Computed values

- 5-layer stack of WS2 in AbA CaC AbA BaB AbA stacking, sites lettered from the bottom, anions in capitals: LDA (remark: not checked against measurements) lattice const. (fixed to the 1L value) 3.131 Å, out-of-plane potential difference (top minus bottom, in vacuum) 0.8 mV, out-of-plane 2D polarization (positive upward) 0.007 pC/m
- Sc/F co-doped o-ZrO2 (nonpolar Pbcn, Sc on 12.5% of cation sites, F on 6.25% of anion sites), stress-free, one quasi-random Zr28Sc4O60F4 cell: r2SCAN (remark: not checked against measurements) relative energy with respect to the ferroelectric Pca2_1 phase 73.3 meV per formula unit
- gaseous ZnMe(iBu), name: isobutyl(methyl)zinc: ωB97M-V without VV10//ωB97X-D3(BJ) (remark: not checked against measurements) static isotropic electronic polarizability α_iso 13.4 Å^3
- Ni2Al3 (space group P-3m1), Ni vacancy: r2SCAN + dilute-defect thermodynamics (remark: this method missed its lab check on diffusion in compounds) E_f^eff (300 °C, stoichiometric) 0.82 eV, effective defect formation energy E_f,eff from the local Arrhenius slope of concentration at 300 °C, off-stoichiometric with 0.2 at.% excess Al 0.48 eV, effective defect formation energy E_f,eff from the local Arrhenius slope of concentration at 300 °C, off-stoichiometric with 0.2 at.% excess Ni 1.39 eV
- unsupported c-ZrO2(111) film (P-43m, 3 cation layers), bare, held to its symmetry: one-shot HSE06 on r2SCAN+rVV10 orbitals and geometries (remark: not checked against measurements; keeps its phase only while its symmetry is held) surface energy (mean of both faces) 1.09 J/m^2, ΔE vs. bulk monoclinic (P21/c) 636.4 meV per cation
- fcc Rh Σ5 (001) twist grain boundary containing W, most stable site, one solute atom per 0.72 nm²: r2SCAN r_min(W–Rh) measured from the solute 2.61 Å, Bader charge of the W solute 1.19 e, atomic volume of the W solute (Voronoi) 13.5 Å^3
- bare NiSi(010), in the setting Pnma, whose b is the shortest axis, C atom (in C8H13Pt; bonded to H, 2 C and Pt; one of 4 alike) of reacted Pt(MeCp)Me3 (split into C8H13Pt (on Si) and CH3 (on Si)), coverage 0.89 per nm²: r2SCAN on r2SCAN+rVV10 geometries (remark: the thin slab distorts; the surface is metastable, as it has a lower form; other products may be lower) Bader effective charge of carbon in the ground state 0.03 e, initial-state ΔBE(C 1s) range across like atoms (max − min) 0.30 eV
- Cu (space group Fm-3m), cleavage through a sheet of Ni on Cu sites in the (111) plane, 4.52 Ni per nm² or 1 per 4 primitive cells of the plane, neutral cell, cut between atomic planes 2.06 Å apart: r2SCAN (remark: not checked against measurements) change in rigid work of separation per Ni atom relative to the pure crystal 0.27 eV, ideal cleavage strength (rigid separation) 23.9 GPa, relative change in peak traction with respect to the pure crystal 7.5 %
- N vacancy near the interface of Si3N4 on the polar faces of GaN, 3.4 Å into the amorphous Si3N4 from interface 1, the Ga face, (0001), of GaN against Si3N4, at a site bonded to 3 Si: HSE06 (remark: one site in one model; shallow levels aren't counted) stable charge state q at EF = EV (GaN) 1 e, equilibrium charge state with EF at the conduction band edge of GaN -1 e
- amorphous Si3N4 with 4.3 NH2 and 4.3 NH per nm², reaction [C5H7O2]* + HfCl4 → Cl* + [C5H7O2]HfCl3 at a full inhibitor layer of acetylacetone (enol) (bound by Hacac + NH2* → C5H7O2* + NH3; 3.4 per nm²), less one molecule per cell,, 1.16 nm² cell: HSE06-D3(BJ)//r2SCAN+rVV10 (remark: not checked against measurements; its edge-sharing tetrahedra may be unusually reactive; one patch of a glass that a learned potential made; the slab has a lower form) final-state energy with products adsorbed, relative to reactants at infinite separation -0.38 eV
- a shorted capacitor of wurtzite Al0.67Sc0.33N (0001) between Nb(110) electrodes, 8 cation planes thick, ordered alloy with zigzag chains of the rarer cation, bcc Nb strained to fit the film, abrupt single-domain model: PBEsol on r2SCAN+rVV10 geometries (remark: not checked against measurements; the electrode is strained by up to 5.1%) electric field across the film thickness (negative when opposing the polarisation) 0.5 MV/cm
- hexagonal La2O3, O vacancy, charge +1, spin 1/2, on the O site with 6 La at a mean 2.73 Å, about D3d symmetry, nucleus: O with 4 La at 2.37 to 2.40 Å, 2.4 Å from the atom with the most spin, mean of 6 alike: r2SCAN on HSE06 geometries CQ(¹⁷O) -0.41 MHz, net unpaired spin inside the atomic Voronoi polyhedron 0.002 electrons
- m-HfO2 (P21/c), clamped to the polar phase's (101) plane at 0% biaxial strain, in its own lowest orientation: r2SCAN+rVV10 (remark: not checked against measurements; the monoclinic phase is strongly distorted) energy difference from the polar Pca2_1 film, E − E_film(Pca2_1) 71.5 meV per formula unit
- the asymmetric 43.2° grain boundary (5 -8 4)/(-10 -2 1) (Σ35) in fcc Ir: LAK + Landauer transport (remark: the same calculation in r2SCAN missed its lab check; a form of nearly equal energy has another resistance) areal resistance 0.671 fΩ m², average reflection probability R for electrons incident from the (5 -8 4) grain 56.4 %, average reflection probability R for electrons incident from the (-10 -2 1) grain 57.7 %, Landauer conductance per unit cross-sectional area 0.8495 ×10¹⁵ S/m²
- the reaction MoF6* → MoF5* + F* on Mo(110) precovered with 14.3 Zn per nm², 1.12 nm² cell: rev-vdW-DF2 (remark: this method missed its lab check on clean surfaces' barriers; DFT didn't follow the whole path) barrier height from the adsorbed reactant to the transition state 0.84 eV, saddle-point energy with respect to the gaseous reactant -0.76 eV
- C2H4 on bare low-quartz SiO2(0001) with siloxane bridges, coverage 0.70 per nm², intact: r2SCAN+rVV10 (remark: not checked against measurements) E_ads (negative for stable adsorption) -0.18 eV